[HSE06@PBE] Zn2SSe (P3m1): calculated energy band gap = 2.4 eV
[HSE06@PBE] Al2SeS (P-6m2), in the Ga2SeS lattice: calculated energy band gap = 1.7 eV
[PW91] Cu3Ir3V2 (P-4m2): calculated energy band gap = 0.0 eV
[B3PW91] tetragonal BaTiO3 (P4mm), on the lattice of PbTiO3: calculated energy band gap = 3.6 eV; vs observed: unstrained BaTiO3 (tetragonal, P4mm): band gap 3.2 eV (approximate)
[revPBE] Sn2Cu2AuNi3 (Pm), +2.4% (001) biaxial strain, out-of-plane dimension fixed: calculated energy band gap = 0.0 eV
[vdW-DF-cx] Sn2Co2CuAg3 (Pm), in the Ag3CuPd2Sn2 lattice: calculated energy band gap = 0.0 eV
[PBE] Ti2CdN2 (P4mm): calculated energy band gap = 0.0 eV
[HSE06] CuSbS2 (Pnma), -0.5% uniaxial strain parallel to [001]: calculated energy band gap = 1.5 eV; vs observed: unstrained CuSbS2 (Pnma): band gap 1.5 eV (approximate)
[PW91] Mo4Se7S, atomically thin sheet, +2% in-plane biaxial strain: calculated energy band gap = 1.4 eV
[PW91] MnZnAsBr (P3m1), at 4 GPa: calculated energy band gap = 0.0 eV
[HSE06] CrAgCs2Cl6 (P-3m1), under uniaxial strain of +2% in the [11-20] direction, other dimensions fixed: calculated energy band gap = 3.1 eV
[PBE] Ag3Sb (Pmm2), under +1.5% shear between [001] and [010]: calculated energy band gap = 0.0 eV; vs observed: unstrained Ag3Sb (phase not stated): band gap 0 eV (metallic, no gap)
[MS2] BiInAuCo (Pmn21), under +4.5% shear between [001] and [010]: calculated energy band gap = 0.0 eV
[PBE0@PBE] LuF3 (P-3m1), under +4.5% shear between [1-100] and [11-20]: calculated energy band gap = 10.7 eV
[PBEsol] Sn2GeSiO8 (P2/m): calculated energy band gap = 1.1 eV
[PBEsol] In2TlP3 (P3m1), +1.5% uniaxial strain parallel to [1-100]: calculated energy band gap = 0.0 eV